First-principles data

Within GGA-PBE, BaAl2HfO6 in P4/mmm (at 6 GPa) is found to have an electron effective mass of 0.55 m_e.
AlB2-type NbB2 in P6/mmm was studied in GGA-PBEsol, where its lattice constant a equals 3.098 Å, its lattice constant c equals 3.289 Å, its density equals 6.957 g/cm³ and its mean distance to the nearest neighbour equals 2.002 Å. Measurements on NbB2 (P6/mmm) find a = 3.089, c = 3.303 Å (ε, hexagonal) and a density of 6.97 g/cm³ (hexagonal).